DFT results

formula & system & theory & remark & result \\
\hline
amorphous SiO2 with 4.1 OH per nm², carrying the product of O-H* + MoOCl4 → O-MoOCl3* + HCl & H2 adsorbed, 1.45 nm² cell, gas at 10 Pa & transition-state theory on rev-vdW-DF2//r²SCAN+rVV10 & not checked against measurements; one patch of a glass that a learned potential made; the slab has a lower form & log10 of the equilibrium fractional coverage by the intact molecule, ignoring reactions (250 °C) -6.7 \\
bare tungsten(110) & MoCl5 adsorbed on a full inhibitor layer of hexanethiol (bound by HexSH → C6H13S* + ½ H2; 6.1 per nm²), less one molecule per cell,, cell footprint 1.48 nm², gas pressure set to 10 Pa & transition-state theory on optB88-vdW//r²SCAN+rVV10 & not checked against measurements; each molecule is taken to wait as the bound ion; it binds more strongly between the inhibitors; the adsorbed precursor is ionized, so this holds only at about one per cell; the reference layer relaxed to a lower form; with estimated vibrations & log10 of the equilibrium fractional coverage by the intact molecule, ignoring reactions (400 °C) -0.5 \\
bare Ru(0001) & tricarbonyl(1,3-cyclohexadiene)ruthenium adsorbed on a full inhibitor layer of (dimethylamino)trimethylsilane (bound by SiMe3(NMe2) → SiC5H14N* + ½ H2; 1.9 per nm²), less one molecule per cell,, 1.57 nm² cell, gas at 10 Pa & transition-state theory on r²SCAN+rVV10 & not checked against measurements; the inhibitors move aside, over an unknown barrier; with estimated vibrations & log10 of the equilibrium fractional coverage by the intact molecule, ignoring reactions (250 °C) 0.0 \\
amorphous Si3N4 with 4.3 NH2 and 4.3 NH per nm² & HfCl4 adsorbed on a full inhibitor layer of benzoic acid (bound by PhCOOH + NH2* → C7H5O2* + NH3; 4.3 per nm²), less one molecule per cell,, 1.16 nm² cell, gas at 10 Pa & transition-state theory on rev-vdW-DF2//r²SCAN+rVV10 & not checked against measurements; one patch of a glass that a learned potential made; the slab has a lower form; with estimated vibrations & log10 of the equilibrium fractional coverage by the intact molecule, ignoring reactions (250 °C) -8.5 \\
clean TiN(100) & bis(cyclopentadienyl)ruthenium adsorbed on a full inhibitor layer of trimethoxy(propyl)silane (bound by Si(nPr)(OMe)3 → SiC5H13O2* + CH3O*; 1.7 per nm²), cell footprint 1.78 nm², gas pressure set to 10 Pa & transition-state theory on optB88-vdW//r²SCAN+rVV10 & not checked against measurements; with estimated vibrations & log10 of the equilibrium fractional coverage by the intact molecule, ignoring reactions (250 °C) -7.4 \\